First-principles data

PET-MAD-S 1.6 (machine-learned potential) gives zinc-blende cadmium(II) sulfide (+3% biaxial strain in the (111) plane) a lattice thermal conductivity (κ_xx + κ_yy + κ_zz)/3 at 300 K of 15.69 W m-1 K-1, a phonon thermal conductivity κ_ph in the plane normal to c at 300 K of 15.90 W m-1 K-1, a lattice thermal conductivity parallel to c (300 K) of 15.27 W m-1 K-1 and a direction-averaged lattice contribution to the thermal conductivity at 300 K with every element isotopically pure of 16.35 W m-1 K-1. Measurements on unstrained CdS (P63mc) find a thermal conductivity of 0.2 W/(cm K) (300 K) and a thermal conductivity of 20 W/(m K) (along c, 300 K). Measurements on unstrained CdS (greenockite, P63mc) find a thermal conductivity of 14 W/(m K) (in the basal plane).

PET-OMat-S+D3(BJ) (machine-learned potential) gives trigonal AlGa₅P₆ in P31m, No. 157 a lattice thermal conductivity (κ_xx + κ_yy + κ_zz)/3 at 300 K of 63.64 W m-1 K-1, a phonon thermal conductivity κ_ph in the plane normal to c at 300 K of 64.99 W m-1 K-1, a lattice thermal conductivity parallel to c (300 K) of 60.93 W m-1 K-1 and a direction-averaged lattice contribution to the thermal conductivity at 300 K with every element isotopically pure of 65.97 W m-1 K-1.

PET-MAD-S 1.6 (machine-learned potential) predicts that rhombohedral LaKTe₂ in R3̄m, No. 166 has a lattice thermal conductivity (κ_xx + κ_yy + κ_zz)/3 at 300 K of 2.396 W m-1 K-1, a phonon thermal conductivity κ_ph in the plane normal to c at 300 K of 2.875 W m-1 K-1, a lattice thermal conductivity parallel to c (300 K) of 1.436 W m-1 K-1 and a direction-averaged lattice contribution to the thermal conductivity at 300 K with every element isotopically pure of 2.433 W m-1 K-1.

PET-OMAD-S (machine-learned potential) predicts that trigonal TiSi₂C₃ in P3m1, No. 156 (at 5 GPa) has a lattice thermal conductivity (κ_xx + κ_yy + κ_zz)/3 at 300 K of 125.7 W m-1 K-1, a phonon thermal conductivity κ_ph in the plane normal to c at 300 K of 157.1 W m-1 K-1, a lattice thermal conductivity parallel to c (300 K) of 62.82 W m-1 K-1 and a direction-averaged lattice contribution to the thermal conductivity at 300 K with every element isotopically pure of 142.3 W m-1 K-1.

PBEsol gives KLiCdTe2 in I-4m2 (remark: doubtful) a lattice thermal conductivity (κ_xx + κ_yy + κ_zz)/3 at 300 K of 0.685 W m-1 K-1, a phonon thermal conductivity κ_ph in the plane normal to c at 300 K of 0.770 W m-1 K-1 and a direction-averaged lattice contribution to the thermal conductivity at 300 K with every element isotopically pure of 0.694 W m-1 K-1.

PET-OMat-S (machine-learned potential) gives vacancy-ordered double perovskite caesium hexachloroplatinate in Fm3̄m, No. 225 (at 1 GPa) a lattice thermal conductivity (κ_xx + κ_yy + κ_zz)/3 at 300 K of 0.667 W m-1 K-1 and a direction-averaged lattice contribution to the thermal conductivity at 300 K with every element isotopically pure of 0.671 W m-1 K-1.

PET-OMAD-S (machine-learned potential) gives InGaAsP in I212121 a lattice thermal conductivity (κ_xx + κ_yy + κ_zz)/3 at 300 K of 15.77 W m-1 K-1 and a direction-averaged lattice contribution to the thermal conductivity at 300 K with every element isotopically pure of 15.84 W m-1 K-1.

PET-MAD-S 1.6 (machine-learned potential) gives trigonal Al₂InN₃ in P3̄m1, No. 164 a lattice thermal conductivity (κ_xx + κ_yy + κ_zz)/3 at 300 K of 10.87 W m-1 K-1, a phonon thermal conductivity κ_ph in the plane normal to c at 300 K of 11.01 W m-1 K-1, a lattice thermal conductivity parallel to c (300 K) of 10.58 W m-1 K-1 and a direction-averaged lattice contribution to the thermal conductivity at 300 K with every element isotopically pure of 10.88 W m-1 K-1.